DFT results

crystal & space group & theory & plasma frequency [eV] & rms Fermi velocity [×10⁵ m/s] & resistivity times mean free path [×10⁻¹⁶ Ω m²] & lowest plasma frequency [eV] & highest plasma frequency [eV] & resistivity times mean free path along best axis [×10⁻¹⁶ Ω m²] \\
\hline
Sc4Ni3Ir & Pmmm & DFT (r2SCAN) & 5.49 & 5.68 & 9.54 & 4.94 & 5.89 & 8.42 \\